DFT results

| Compound | Symmetry | System | Theory | Conduction band minimum below the vacuum level [eV] |
|---|---|---|---|---|
| SnSiO$_4$(010) slab | Cmmm, No. 65 | thickness t = 13.0 Å | r²SCAN | 5.76 |